Q: What does PBEsol give for orthorhombic Mg<sub>2</sub>CdZnS<sub>4</sub> in Amm2, no. 38 (remark: without LO-TO splitting)?
A: The ω<sub>max</sub>(Γ) is 358 cm-1.

Task: estimate the WC result for tetragonal BaCuGaSn<sub>2</sub> in I4mm, no. 107.
Answer: ΔE<sub>f</sub> -0.48 eV atom⁻¹

Task: estimate the PBEsol result for CrMoSi3C5 in R3m.
Answer: ΔE<sub>f</sub> 0.17 eV atom⁻¹

Q: What does HSE06 give for cubic FrRbLuInI<sub>6</sub> in F-43m, no. 216 (remark: doubtful: it includes the strain energy of another functional's geometry)?
A: The mixing energy relative to Fr<sub>2</sub>LuInI<sub>6</sub> and Rb<sub>2</sub>LuInI<sub>6</sub> in the Fm-3m structure is 0.125 meV/atom.